Computed values

At the ωB97M-V//ωB97X-D3(BJ) level, the removal of one fluorine atom from an isolated SnFI molecule to leave SnI (remark: not checked against measurements) shows a bond strength (BDE, 0 K) of 4.94 eV.